DFT results

r2SCAN+rVV10 run on cadmium aluminum selenide Cd2Al2Se5 in P2_1 finished: mean Bader charge (Cd) = 0.82 e, mean Bader charge (Al) = 2.22 e, mean Bader charge (Se) = -1.22 e
r2SCAN meta-GGA run on Mg2Ag2Al intermetallic in Immm finished: mean Bader charge (Mg) = 1.54 e, mean Bader charge (Ag) = -1.87 e, mean Bader charge (Al) = 0.67 e
r2SCAN+rVV10 run on Ba5Bi3F in I4/mcm finished: mean Bader charge (Ba) = 1.28 e, mean Bader charge (Bi) = -1.84 e, mean Bader charge (F) = -0.89 e
r2SCAN meta-GGA run on Ni2Pd6Ag intermetallic in P-6m2 finished: mean Bader charge (Ni) = 0.35 e, mean Bader charge (Pd) = -0.14 e, mean Bader charge (Ag) = 0.12 e
r2SCAN meta-GGA run on Mn2SnS4 in P2/m finished: mean Bader charge (Mn) = 1.31 e, mean Bader charge (Sn) = 1.32 e, mean Bader charge (S) = -0.99 e
r2SCAN meta-GGA run on Ca5Mo2N7 in P-1 finished: mean Bader charge (Ca) = 1.50 e, mean Bader charge (Mo) = 1.93 e, mean Bader charge (N) = -1.62 e
r2SCAN+U run on FePa(PO4)2 in P-1 finished: mean Bader charge (Fe) = 1.60 e, mean Bader charge (Pa) = 2.81 e, mean Bader charge (P) = 3.89 e, mean Bader charge (O) = -1.52 e
r2SCAN+rVV10 run on C8H8Br2F2 in P2_1/c finished: mean Bader charge (C) = 0.13 e, mean Bader charge (H) = 0.06 e, mean Bader charge (Br) = -0.08 e, mean Bader charge (F) = -0.68 e
r2SCAN meta-GGA run on MoNiRh intermetallic in Imm2 finished: mean Bader charge (Mo) = 0.76 e, mean Bader charge (Ni) = -0.19 e, mean Bader charge (Rh) = -0.57 e
r2SCAN+rVV10 run on HfGeSe4 in Cmc2_1 finished: mean Bader charge (Hf) = 1.96 e, mean Bader charge (Ge) = 0.58 e, mean Bader charge (Se) = -0.64 e
r2SCAN meta-GGA run on radium osmium oxide Ra2OsO6 in Fm-3m finished: mean Bader charge (Ra) = 1.71 e, mean Bader charge (Os) = 2.92 e, mean Bader charge (O) = -1.06 e
r2SCAN meta-GGA run on La2Ni4GeP3 in P4mm finished: mean Bader charge (La) = 1.54 e, mean Bader charge (Ni) = -0.07 e, mean Bader charge (Ge) = -0.34 e, mean Bader charge (P) = -0.82 e